First-principles data

Calculations on CsRb3C4N4 [No. 42] with HSE06 yield a mean distance from Cs to its 8 nearest neighbours of 3.354 Å.